At the HSE06 + spin-orbit coupling level, mobile holes (h⁺) in Ti$_3$HfSr$_4$O$_{12}$ [Cmmm] shows a S (300 K, doping 1e+18 cm⁻³) of 717 uV/K, a S (300 K, doping 1e+19 cm⁻³) of 519 uV/K, a S (300 K, doping 1e+20 cm⁻³) of 323 uV/K and a S (300 K, doping 1e+21 cm⁻³) of 144 uV/K.
At the r²SCAN + spin-orbit coupling level, electrons in the conduction band of NbP$_2$ (niobium diphosphide) [C2/m] (remark: The undoped crystal's own electrons and holes change the coefficient by 10 μV/K or more up to 10²⁰ per cm³ at 300 K, up to 10²⁰ at 600 K and up to 10²⁰ at 900 K, and the second set's often at heavier doping and lower temperature too. Those values, of which some even have their sign reversed, hang on the overlap, and on giving electrons and holes the same relaxation time. r2SCAN can close a real gap. HSE06 gives these bands no gap) shows a S (300 K, doping 1e+18 cm⁻³) of 26 uV/K, a S (300 K, doping 1e+19 cm⁻³) of 24 uV/K, a S (300 K, doping 1e+20 cm⁻³) of -6 uV/K and a S (300 K, doping 1e+21 cm⁻³) of -27 uV/K.
At the HSE06 + spin-orbit coupling level, mobile holes (h⁺) in LiInP$_2$O$_7$ (lithium indium diphosphate) [P2$_1$] (remark: The holes are so heavy that they may hop rather than move in bands, which the calculation assumes) shows a S (300 K, doping 1e+18 cm⁻³) of 768 uV/K, a S (300 K, doping 1e+19 cm⁻³) of 570 uV/K, a S (300 K, doping 1e+20 cm⁻³) of 372 uV/K and a S (300 K, doping 1e+21 cm⁻³) of 173 uV/K.
At the HSE06 hybrid DFT level, mobile holes (h⁺) in CuTmGe [P6$_3$/mmc] shows a S (300 K, doping 1e+18 cm⁻³) of -11 uV/K, a S (300 K, doping 1e+19 cm⁻³) of -11 uV/K, a S (300 K, doping 1e+20 cm⁻³) of -11 uV/K and a S (300 K, doping 1e+21 cm⁻³) of -8 uV/K.
At the HSE06 + spin-orbit coupling level, mobile holes (h⁺) in lanarkite (monobasic lead sulfate) shows a S (300 K, doping 1e+18 cm⁻³) of 662 uV/K, a S (300 K, doping 1e+19 cm⁻³) of 464 uV/K, a S (300 K, doping 1e+20 cm⁻³) of 268 uV/K and a S (300 K, doping 1e+21 cm⁻³) of 96 uV/K.
According to r²SCAN + spin-orbit coupling, electrons in the conduction band of SrO$_3$ [Aea2] has a S (300 K, doping 1e+18 cm⁻³) of -526 uV/K, a S (300 K, doping 1e+19 cm⁻³) of -330 uV/K, a S (300 K, doping 1e+20 cm⁻³) of -150 uV/K and a S (300 K, doping 1e+21 cm⁻³) of -43 uV/K.
According to r²SCAN + spin-orbit coupling, mobile holes (h⁺) in BaGeB$_2$S$_6$ [P1] has a S (300 K, doping 1e+18 cm⁻³) of 720 uV/K, a S (300 K, doping 1e+19 cm⁻³) of 522 uV/K, a S (300 K, doping 1e+20 cm⁻³) of 325 uV/K and a S (300 K, doping 1e+21 cm⁻³) of 134 uV/K.
According to r²SCAN + spin-orbit coupling, electrons in diopside (CaMgSi2O6) [C2/c] has a S (300 K, doping 1e+18 cm⁻³) of -393 uV/K, a S (300 K, doping 1e+19 cm⁻³) of -203 uV/K and a S (300 K, doping 1e+20 cm⁻³) of -63 uV/K.
At the HSE06 + spin-orbit coupling level, holes in Ca7NbSi2N9 [P21/m] shows a S (300 K, doping 1e+18 cm⁻³) of 611 uV/K, a S (300 K, doping 1e+19 cm⁻³) of 413 uV/K, a S (300 K, doping 1e+20 cm⁻³) of 220 uV/K and a S (300 K, doping 1e+21 cm⁻³) of 71 uV/K.
According to r²SCAN + spin-orbit coupling, electrons in Sb2S3 [P-1] has a S (300 K, doping 1e+18 cm⁻³) of -470 uV/K, a S (300 K, doping 1e+19 cm⁻³) of -275 uV/K, a S (300 K, doping 1e+20 cm⁻³) of -110 uV/K and a S (300 K, doping 1e+21 cm⁻³) of -32 uV/K.
According to r²SCAN + spin-orbit coupling, electrons in Ca2MgSbN [P4/mmm] (remark: The undoped crystal's own electrons and holes change the coefficient by 10 μV/K or more up to 10¹⁹ per cm³ at 300 K, up to 10¹⁹ at 600 K and up to 10²⁰ at 900 K, and the second set's often at heavier doping and lower temperature too. Those values, of which some even have their sign reversed, hang on the gap, and on giving electrons and holes the same relaxation time. r2SCAN usually makes a gap too narrow. HSE06 gives these bands a gap of 0.05 eV) has a S (300 K, doping 1e+18 cm⁻³) of 2 uV/K, a S (300 K, doping 1e+19 cm⁻³) of -126 uV/K and a S (300 K, doping 1e+20 cm⁻³) of -41 uV/K.
At the r²SCAN + spin-orbit coupling level, electrons in the conduction band of CaSr$_3$Te$_4$ [Cmmm] shows a S (300 K, doping 1e+18 cm⁻³) of -484 uV/K, a S (300 K, doping 1e+19 cm⁻³) of -289 uV/K, a S (300 K, doping 1e+20 cm⁻³) of -116 uV/K and a S (300 K, doping 1e+21 cm⁻³) of -29 uV/K.